Calculated properties

| compound | symmetry | theory | result |
|---|---|---|---|
| Sc12Ni6Al | Im-3 | r2SCAN meta-GGA | magnitude of e²qQ/h at the Ni site 27.3 MHz; position of the highest-frequency peak in the nickel NQR spectrum 15.1 MHz; EFG Vzz (Al) 0.00 ×10²¹ V/m² |
| PdCu6Zn | P-6m2 | r2SCAN meta-GGA | bulk modulus B 159 GPa |